r²SCAN gives Sr2Cu2HfS5 [C2/m, monoclinic] an average Sr Bader charge of 1.54 e, an average Cu Bader charge of 0.47 e, an average Hf Bader charge of 2.22 e and an average S Bader charge of -1.25 e.